Calculated properties

revTPSS run on TaP [I41md], -3.6% uniaxial strain along [001] finished: E_strained − E_unstrained = 15.65 meV per atom, applied uniaxial stress (σ > 0 for tension) = -8.965 GPa
PET-OMat-S (machine-learned potential) run on Be4Se3O [P-43m], +2% uniaxial strain along [110] finished: E_strained − E_unstrained = 2.831 meV per atom, applied uniaxial stress (σ > 0 for tension) = 3.065 GPa
PET-OMAD-S (machine-learned potential) run on Al3Ga2Sb2As3 [Cm], -1% biaxial strain in the (001) plane finished: E_strained − E_unstrained = 1.622 meV per atom, mean biaxial stress (tension positive) = -1.060 GPa
r2SCAN+D3(BJ) run on Sr3Sc2O5S [P4/mmm], (001) in-plane biaxial strain of +2.25% finished: E_strained − E_unstrained = 12.09 meV per atom, mean biaxial stress (tension positive) = 5.254 GPa
vdW-DF-C09 run on ZrSiO4 [I4_1/amd], (110) plane strained biaxially by +4.5%, remaining dimensions unchanged finished: E_strained − E_unstrained = 66.46 meV per atom, mean biaxial stress (tension positive) = 19.58 GPa
PET-OMat-S (machine-learned potential) run on Cd5Sn3Se8 [R-3m], (0001) in-plane biaxial strain of -1.5% finished: E_strained − E_unstrained = 2.830 meV per atom, mean biaxial stress (tension positive) = -1.210 GPa
MS-B86bl run on ScAlPAs [R3m], (11-20) in-plane biaxial strain of -0.5% finished: E_strained − E_unstrained = 0.456 meV per atom, mean biaxial stress (tension positive) = -0.573 GPa
non-SCC DFTB (tight binding) run on BN [F-43m], +1.2% uniaxial strain along [111] finished: E_strained − E_unstrained = 1.822 meV per atom, applied uniaxial stress (σ > 0 for tension) = 7.471 GPa
GGA-PBEsol run on Al3NPAs [Imm2], -3% biaxial strain in the (001) plane finished: E_strained − E_unstrained = 14.04 meV per atom, mean biaxial stress (tension positive) = -4.434 GPa
MS1 run on BiSb3O8 [C2], (001) in-plane biaxial strain of +3% finished: E_strained − E_unstrained = 15.17 meV per atom, mean biaxial stress (tension positive) = 6.084 GPa
GGA-PBEsol run on ZnHgTi2O6 [R3], uniaxial strain ε = +2.4% along [0001] finished: E_strained − E_unstrained = 3.094 meV per atom, applied uniaxial stress (σ > 0 for tension) = 3.711 GPa
r²SCAN run on Zn6SeSTe4 [I222], (010) in-plane biaxial strain of -0.8% finished: E_strained − E_unstrained = 1.089 meV per atom, mean biaxial stress (tension positive) = -0.936 GPa